Calculations on a S-on-O substitution in monoclinic DyI<sub>3</sub>O<sub>9</sub> in P2<sub>1</sub>/c, monoclinic (4e site (0.37, 0.66, 0.05)) with DD-RSH-CAM (remark: 4f levels left out) yield a (3+/4+) CTL above the VBM of 2.22 eV, a (3+/4+) CTL below the CBM of 4.10 eV, a (0/3+) CTL above the VBM of 2.45 eV and a (0/3+) CTL below the CBM of 3.87 eV.
Calculations on an Al vacancy defect in orthorhombic AlAgTeSe in I2<sub>1</sub>2<sub>1</sub>2<sub>1</sub>, orthorhombic with r2SCAN+rVV10 with HSE06 band edges yield a (2-/1-) CTL above the VBM of 1.16 eV, a (2-/1-) CTL below the CBM of 0.90 eV, a (3-/2-) CTL above the VBM of 1.73 eV and a (3-/2-) CTL below the CBM of 0.34 eV.